Simulation summary

Formula & Case & Method & Remark & Mo-F separation at the saddle point (bond formed in the reaction) [angstrom] & Mo–F distance at the saddle point, shorter of two bonds broken by the reaction [angstrom] & Mo-F distance at the transition state, a bond that the reaction breaks, longer of two [angstrom] & ν_imag of the transition state (lower bound) [cm⁻¹] \\
\hline
Mo(110) whose terrace holds 3.6 F atoms per nm² & etch step *MoF3 + *F → MoF4(g) (the Mo is an adatom, and takes F from the terrace), cell area 1.12 nm² & r²SCAN+rVV10 & a structure isn't fully relaxed & 2.54 & 2.20 & 2.57 & 65 \\